Within ωB97M-V//r²SCAN+rVV10 with a CCSD(T) cluster correction, the etch step (*O)2SiF2 + HF(g) → (*O)SiF3 + *OH (HF breaking the Si-O back bond) on a-SiO<sub>2</sub> surface, OH coverage 4.1 nm⁻² (Si site with initial d(Si–F) = 1.58, 1.58 Å and d(Si–O) = 1.59, 1.61 Å, 1.45 nm² supercell) (remark: not checked against measurements; one patch of a glass that a learned potential made; one site of one small amorphous model; the surface is metastable, as it has a lower form) is found to have an adsorption energy before reaction (negative if bound) of -0.55 eV.
Within LAK ΔSCF on r²SCAN geometries, an In atom (with a share of the trapped electrons; neighbours O at 2.16, 2.28, 2.37 and 2.57 Å; nearest metal Zn at 2.99 Å; 2.62 Å from the defect) at interstitial H (charge -1; as a hydroxyl; nearest metals In at 2.4 Å, In at 2.6 Å, Zn at 2.6 Å, Zn at 2.8 Å and Ga at 2.9 Å) in amorphous InGaZnO<sub>4</sub> generated with a cooling rate of 270 K/ps (remark: not checked against measurements; a learned potential made the glass; it may ionize in a larger cell; metals trap two of the electrons, and in HSE06 such forms are almost never as stable as charge +1; includes a lasting rearrangement of the glass; without the cell's charged background, about 0.2 eV higher per unit of positive charge) is found to have a core-level In 3d binding-energy shift (relative to its element's mean in the defect-free film) of -0.55 eV.
the transition state of the gas-phase ligand exchange IrCl3 + SiH3N(CH3)2 → Ir(N(CH3)2)Cl2 + SiH3Cl (triplet path) was studied in ωB97X-D3(BJ), where its Ir-Cl distance (breaking bond) equals 2.43 Å, its Ir-Cl Mayer bond order (breaking bond) equals 0.41, its Si-N distance (breaking bond) equals 2.41 Å, its Si-N Mayer bond order (breaking bond) equals 0.28, its Ir-N distance (forming bond) equals 1.95 Å and its Ir-N Mayer bond order (forming bond) equals 0.83.
titanium at the Σ9 (114)[1-10] symmetric tilt grain boundary in fcc iridium (solute on the Ir site 1.7 Å away from the interface plane, boundary area of 1.25 nm² per solute atom) was studied in r²SCAN (remark: this method missed its lab check), where its segregation energy from a substitutional site in bulk Ir (negative if bound) equals -0.04 eV.
Within HSE, substitutional As on the O site in bixbyite In<sub>2</sub>O<sub>3</sub> (Ia-3) (spin state with total moment 1 μB for defect charge +4 and 0 μB for defect charge +3) (remark: it has rearranged away from the named sites; one charge is never the lowest (negative U)) is found to have a mass-weighted displacement ΔQ between the charge states (+4/+3) of 4.83 amu^½ Å and a largest displacement of an atom between the charge states (+4/+3) of 0.33 Å.
GaN (P63mc) with Zr on 6.25% of the Ga sites (2.7×10²¹ cm⁻³) (periodic array of neutral dopants, at the undoped r2SCAN lattice) was studied in r²SCAN (remark: not checked against measurements; dopant states pin the Fermi level, so the carrier count is an estimate), where its change from spin-orbit coupling in the Fermi level's depth in the band (undoped host with as many electrons in rigid bands) equals 0.001 eV.
Within r²SCAN, Li in an interstitial position neighboring substitutional Cu on the Zn site in wurtzite OZn (P6<sub>3</sub>mc) (charge 0, Cs symmetry, local vibrational mode: the 2nd highest of 7) (remark: its lab check passed, but had no case like this) is found to have an isotope shift of the harmonic wavenumber (⁶Li in place of ⁷Li at the defect's Li) of 36.1 cm-1.
An O atom (bonded to 2 In and 1 Ga; to 3 In and 1 Ga without the defect; 3.57 Å from the defect) at an O vacancy (charge +2; the missing O was bonded to 2 In and 1 Ga; nearest metals Ga at 2.0 Å, In at 2.3 Å, In at 2.6 Å, Ga at 2.9 Å and Ga at 3.7 Å) in amorphous In-Ga oxide (In:Ga = 2:1) was studied in LAK on r²SCAN geometries (remark: such values missed their lab check; a learned potential made the glass), where its quadrupole coupling C_Q of ¹⁷O equals 4.01 MHz.
A Zn atom (neighbours O at 1.92, 1.95, 1.95 and 2.05 Å; nearest metal Ga at 3.06 Å; 5.05 Å from the defect) at an O vacancy holding one H (charge 0; as H on metal; the missing O was bonded to 4 Zn; nearest metals Zn at 2.0 Å, Zn at 2.0 Å, Zn at 2.1 Å, Zn at 2.3 Å and Zn at 3.5 Å) in amorphous oxide of Ga and Zn in the atomic ratio 1:5 was studied in r²SCAN (remark: a learned potential made the glass; it may ionize in a larger cell; this form is never the stable one in HSE06), where its net s spin on the atom (in its PAW sphere) equals 0.003 electrons, its net p spin on the atom (in its PAW sphere) equals 0.002 electrons and its net d spin on the atom (in its PAW sphere) equals 0.002 electrons.
Within harmonic transition-state theory on optB88-vdW//rev-vdW-DF2, the reaction Cu(hfac)(cod)* → Cu(CF3C(O)CC(CF3)O)(cod)* + H* on Al/Cu-terminated η2-CuAl(001) (axes b < c < a) (cod: 1,5-cyclooctadiene, hfac: hexafluoroacetylacetonate) (remark: the same calculation in rev-vdW-DF2 missed its lab check on barriers; an adsorbed state has a lower form, perhaps behind a barrier; it probably has a faster way to split) is found to have a log10 of the forward rate constant in s⁻¹ (200 °C) of -11.3, a log10 of the forward rate constant in s⁻¹ (300 °C) of -7.0 and a log10 of the forward rate constant in s⁻¹ (400 °C) of -3.9.
Substitutional Cr on the La site in hexagonal La<sub>2</sub>O<sub>3</sub> (P-3m1) (charge -2, spin 5/2, about C1 symmetry, nucleus: O with 3 La at 2.35 to 2.36 Å and 1 Cr at 2.63 Å, 2.63 Å from the atom with the most spin) was studied in HSE (remark: this charge is never the stable one; the ground state is unsure), where its net p spin on the atom (in its PAW sphere) equals 0.005 electrons.
interstitial H near the interface of HfSiO4 on Si(001) (0.1 Å into the Si from interface 1, the upper (001) face of Si against HfSiO4, bonded to 1 O at charge +1, bonded to 1 Si at charge -1) was studied in HISS (remark: one site in one model; includes a wider rearrangement of the stack; its rebonding leaves an atom further out short of a bond; not converged with the cell's size; its depth differs with its charge; the same calculation in HSE06 missed its lab check), where its effective correlation energy U (charge 0) equals -1.78 eV.
5-layer WSe<sub>2</sub> with AbA BcB AbA BaB AbA stacking (site letters run upward through the stack, cations lowercase and anions uppercase) was studied in rev-vdW-DF2 (remark: not checked against measurements; sensitive to the choice of valence shells), where its interlayer binding energy (per interface) equals 22.79 meV/Å².
Within r²SCAN-D4//ωB97X-D3(BJ), the intermediate complex on the reactant side of the transition state for the gas-phase insertion SiH<sub>3</sub>N(CH<sub>3</sub>)<sub>2</sub> + GeH<sub>2</sub> → CH<sub>3</sub>N(CH<sub>3</sub>)SiH<sub>2</sub>GeH<sub>3</sub> (S = 0) (remark: not checked against measurements) is found to have an enthalpy at 298 K relative to the separated reactants of -115.0 kJ/mol.
Within PBEsol ΔSCF on r²SCAN+rVV10 geometries, a surface Y atom (bonded to 5 O, and to O of the adsorbate; 1.2 Å below the adsorbate-free surface's top heavy atom; one of 2 alike) beside intact adsorbed HCOOH on bare (111) surface of cubic bixbyite Y<sub>2</sub>O<sub>3</sub> (adsorbate coverage of 0.52 per nm²) (remark: its lab check passed, but had no case like this; its calibration, in a metal, may not carry over; at best metastable, as a reacted form is lower; less sure for a transition metal in a compound) is found to have a core-level Y 3d5/2 binding energy (from the vacuum level of the adsorbate-free surface, calibrated to one measured line) of 160.86 eV.
Within G0W0@ωB97X-D3(BJ)//ωB97X-D3(BJ), gaseous PH3 (name: phosphine) (remark: not checked against measurements) is found to have a binding energy of occupied level 3 (counted from the highest, with levels of like energy grouped) of 21.0 eV.
A Zn atom (bonded to 4 O at 1.93 to 2.00 Å) in amorphous oxide of Ga and Zn in the atomic ratio 1:2 (defect-free quenched configuration #5) was studied in r²SCAN with semicore states (remark: such values missed their lab check; a learned potential made the glass), where its quadrupole coupling C_Q of ⁶⁷Zn equals -11.6 MHz.
Within r²SCAN, an O atom (neighbours Ga at 1.83 Å (which has 4 O), Ga at 1.86 Å (3 O), Zn at 2.09 Å (5 O); 3.73 Å from the defect) at an O vacancy holding one H (charge 0; as H on metal; the missing O was bonded to 2 Ga and 1 Zn; nearest metals Ga at 1.8 Å, Ga at 2.0 Å, Zn at 2.4 Å, Ga at 3.6 Å and Ga at 3.6 Å) in amorphous oxide of Ga and Zn in the atomic ratio 2:1 (remark: not checked against measurements; a learned potential made the glass; it may ionize in a larger cell; this form is never the stable one in HSE06) is found to have an isotropic ¹⁷O hyperfine coupling of -84.0 MHz, a principal ¹⁷O hyperfine value (smallest in size) of -72.0 MHz, a principal ¹⁷O hyperfine value (middle in size) of -73.0 MHz and a principal ¹⁷O hyperfine value (largest in size) of -107 MHz.
Within ωB97M-V/SMD//B3LYP-D4, Zr-O bond breaking by H<sub>2</sub>O<sub>2</sub>(aq), without O-O scission, in ZrO<sub>2</sub> modeled as a ZrF<sub>3</sub>-OZr(OH)<sub>3</sub> cluster (pathway with the entering group first bound to the metal, at 1 M etchant with 3 more explicit waters) (remark: this method missed its lab check; the metal has fewer neighbors than in many solids, so may react far more easily than its film; the metal may hold too few waters; ωB97M-V's barriers on metals are below measured ones; forms with a further bridge, which can be much lower, were left out) is found to have a gas-phase electronic part of the Gibbs energy barrier at 25 °C of 64.4 kJ/mol, a continuum solvation part of the Gibbs energy barrier at 25 °C of -14.6 kJ/mol, a zero-point part of the Gibbs energy barrier at 25 °C of 2.4 kJ/mol, a thermal enthalpy part of the Gibbs energy barrier at 25 °C of -4.6 kJ/mol and an entropic (-TΔS) part of the Gibbs energy barrier at 25 °C of 8.4 kJ/mol.
Within G0W0@ωB97X-D3(BJ)//ωB97X-D3(BJ), gaseous Y(SH) (name: (sulfanyl)yttrium) (remark: not checked against measurements) is found to have a binding energy of occupied level 1 (counted from the highest, with levels of like energy grouped) of 6.3 eV, a binding energy of occupied level 2 (counted from the highest, with levels of like energy grouped) of 9.6 eV, a binding energy of occupied level 3 (counted from the highest, with levels of like energy grouped) of 10.4 eV, a binding energy of occupied level 4 (counted from the highest, with levels of like energy grouped) of 13.6 eV, a binding energy of occupied level 5 (counted from the highest, with levels of like energy grouped) of 21.4 eV and a binding energy of occupied level 6 (counted from the highest, with levels of like energy grouped) of 33.9 eV.
A Ga atom (bonded to 5 O at 1.85 to 2.03 Å; 3.6 Å from the defect's centre; 2.3 Å into the amorphous InGaZnO4 from the interface) at Sn on Ga's site with added H (charge +2; 1.1 Å into the amorphous InGaZnO4 from the interface) in a stack of amorphous InGaZnO<sub>4</sub> capped with amorphous Al<sub>2</sub>O<sub>3</sub> was studied in HSE06 ΔSCF (remark: atoms' shifts narrowly missed their lab check; one small model of the interface; includes a wider rearrangement of the stack), where its core-level Ga 2p binding-energy shift (relative to the same atom without the defect) equals 0.60 eV.
Within r²SCAN+rVV10, a surface Cu atom (bonded to 9 Cu, and to C of the adsorbate; 0.2 Å above the adsorbate-free surface's top heavy atom; one of 4 alike) beside intact adsorbed Co2(CO)8 on pristine Cu(111) (adsorbate coverage of 1.14 per nm²) (remark: at best metastable, as a reacted form is lower) is found to have a shortest bond length Cu-Cu of 2.50 Å, a longest bond length Cu-Cu of 2.61 Å and a bond length Cu-C (to the adsorbate) of 1.98 Å.
An O atom (bonded to 2 In and 1 Zn at 1.89 to 2.20 Å) in a-InGaZnO (In:Ga:Zn = 2:3:1) (defect-free quenched configuration #3) was studied in r²SCAN with semicore states (remark: such values missed their lab check; a learned potential made the glass), where its quadrupole coupling C_Q of ¹⁷O equals 6.86 MHz.
Within r²SCAN+rVV10//rev-vdW-DF2, the reaction Ni(CH3CH(CH2)CH3)Cl* → Ni(CH3C(CH2)CH3)Cl* + H* on Al-terminated Ni2Al3(10-11) (remark: the same calculation in rev-vdW-DF2 missed its lab check; the barrier may be too low, as DFT didn't follow the whole path) is found to have an activation barrier from the adsorbed reactant of 0.24 eV.
Within BEEF-vdW on rev-vdW-DF2 geometries, an ordered monolayer of the alcohol C18H38O (R-OH → RO* + ½ H2, R = octadecyl) on pristine Al(111) (remark: this kind of calculation missed its lab check) is found to have a packing density with the lowest energy per molecule (out of 3.63, 4.15 and 4.84) of 3.63 molecules/nm².
An O atom (bonded to 2 Ga and 1 Zn; 3.90 Å from the defect) at interstitial H (charge -1; as H on metal; nearest metals Zn at 1.7 Å, In at 1.9 Å, Zn at 2.5 Å, Ga at 2.9 Å and In at 3.2 Å) in a-InGaZnO (In:Ga:Zn = 5:1:3) was studied in r²SCAN (remark: such values missed their lab check; a learned potential made the glass; usually not the lowest form at this charge), where its quadrupole coupling C_Q of ¹⁷O equals 3.33 MHz and its field-gradient asymmetry η equals 0.53.
Within PBEsol ΔSCF on r²SCAN+rVV10 geometries, a C atom (in a molecule with no bond to the surface; bonded to 2 H and 2 C) of intact adsorbed (3-aminopropyl)triethoxysilane on α-Al<sub>2</sub>O<sub>3</sub> (0001) (hydroxylated, bridging OH: 15.3 nm⁻²) (adsorbate coverage of 0.73 per nm²) (remark: its lab check passed, but had no case like this) is found to have a core-level C 1s binding energy (from the vacuum level of the adsorbate-free surface, calibrated to one measured line) of 290.03 eV.
Within transition-state theory on rev-vdW-DF2 on r²SCAN+rVV10 geometries, one Ne atom on free-standing pristine monolayer InSe (remark: not checked against measurements; rough, by a factor of ten or more; no tunnelling) is found to have a log10 of the rate of crossing the barrier through the sheet in s⁻¹ (per opening, from the gas at 1 bar, 25 °C) of -34.0 and a log10 of the rate of crossing the barrier through the sheet in s⁻¹ (per opening, from the gas at 1 bar, 400 °C) of -11.6.
Within r²SCAN molecular dynamics, a struck N lattice atom in GaN (P6<sub>3</sub>mc) (wurtzite lattice, 4 Ga nearest neighbours, simulation cell of 192 atoms at 0 K, initial velocity at roughly 3° to [000-1] and 3° to the direction towards a bonded neighbour, along a line passing 0.1 Å from the Ga atom 1.9 Å in front, a single 74 eV recoil event) (remark: the pseudopotentials are a few % off in the closest collision) is found to have a potential energy over the perfect crystal's (at 2.47 fs) of 17.70 eV, a potential energy over the perfect crystal's (at 3.59 fs) of 51.18 eV, a potential energy over the perfect crystal's (at 5.45 fs) of 33.09 eV, a potential energy over the perfect crystal's (at 8.07 fs) of 2.58 eV, a potential energy over the perfect crystal's (at 11.61 fs) of 7.02 eV and a potential energy over the perfect crystal's (at 17.51 fs) of 11.71 eV.
The reaction Si-N + HBr → Si-Br + H-N of one molecule with one Si-N bond in amorphous Si<sub>40</sub>O<sub>40</sub>N<sub>18</sub>C<sub>10</sub>H<sub>14</sub> cell representing SiOCN with 11 at.% H (a 1.75-Å bond chosen so that both the transition state and the product are low in energy, with 2 O and 2 N on the attacked Si and 3 Si on the leaving N at 125° and 126° to the bond) was studied in r²SCAN+rVV10 (remark: the glass is a bond-switching model), where its zero-point correction to the energy of the molecule beside the bond before it reacts (relative to the free gas and the empty glass) equals 0.03 eV and its zero-point correction to the reaction energy (from the free gas and the empty glass) equals 0.16 eV.
Within optB88-vdW//rev-vdW-DF2, the reaction CHC* → C2* + H* on Al/Rh-terminated RhAl(110) precovered with 15.8 Al per nm² (1.01 nm² cell) (remark: the same calculation in rev-vdW-DF2 missed its lab check on clean surfaces' barriers; the surface itself rearranges; an adsorbed state may be short-lived) is found to have an activation barrier from the adsorbed reactant of 1.63 eV.
interstitial O near the Si(110)/SiO<sub>2</sub> interface (0.9 Å into the amorphous SiO2 from interface 2, bonded to 2 Si at charge 0) was studied in HSE (remark: one site in one model; shallow levels aren't counted; the defect moves or rebonds away from this site), where its stable charge across the gap of Si equals 0.00 e.